Computed values

formula; case; functional; remark; result
rutile SnO2; stress-free, space group P42/mnm, the ideal rutile cell's axes a ≤ b; PBEsol on r2SCAN+rVV10 geometries; not checked against measurements; "average Born effective charge of Sn along the a axis 4.13 e; bb component of the Born effective charge tensor averaged over Sn sites 4.13 e; Born effective charge along c averaged over all Sn ions 4.54 e; average Born effective charge of O along the a axis -2.07 e; bb component of the Born effective charge tensor averaged over O sites -2.07 e; Born effective charge along c averaged over all O ions -2.27 e"
O⁺ fragment ion production via e⁻ + NbOBr3 → NbBr3 + O⁺ + 2e⁻ in the gas phase; -; r2SCAN-D4//ωB97X-D3(BJ); not checked against measurements; thermodynamic threshold energy at 0 K 21.34 eV
wurtzite GaN alloyed with Zn and Zr at 16.7% and 16.7% of the cation sites, respectively; relaxed lattice parameters and positions (zero stress), one Ga32Zn8Zr8N48 SQS, no configurational averaging; DFT (LDA); not checked against measurements; "unit-cell edge length a 3.238 angstrom; lattice parameter c 5.168 angstrom"
short-circuited Mo(110)/Hf0.5Zr0.5O2(001)/Mo(110) capacitor with a polar Pca2_1 film; 8 cation planes thick, ordered alloy, bcc Mo strained to fit the film, single domain, polarization counted from cubic fluorite, with Si in place of all the outermost cations at its top interface; PBEsol on r2SCAN+rVV10 geometries; "not checked against measurements; an interface reacted; such voltages were far off in lab checks, mostly with the wrong sign"; built-in potential at zero displacement field (top minus bottom electron barrier) -0.31 V
dissociative attachment process e + WCl2Br3 → Br⁻ + WCl2Br2 in the gas phase; -; PBE0-D3(BJ)//ωB97X-D3(BJ); not checked against measurements; thermodynamic threshold energy at 0 K -1.14 eV
clean MgO(100) surface; one impact of a neutral 35 eV Ar atom, incident along the normal, on a line that passes 1.09 Å from O at the top and 1.11 Å from Mg at the top, slab at 0 K, at the moment of the greatest force on the projectile; DFT-r2SCAN; "not checked against measurements; one trajectory, not a mean"; potential energy relative to the slab at rest and the projectile at infinity 14.52 eV
dissociative ionization of gas-phase AuCl(C2H4) by electron impact to give Au(C2H4)⁺ + Cl + 2e⁻; -; ωB97M-V//ωB97X-D3(BJ); not checked against measurements; thermodynamic threshold energy at 0 K 11.17 eV
gaseous SnH3(NHMe); name: trihydrido(methylamido)tin; CCSD(T)//ωB97X-D3(BJ); not checked against measurements; "ionisation energy (vertical) 8.76 eV; AIE 8.05 eV"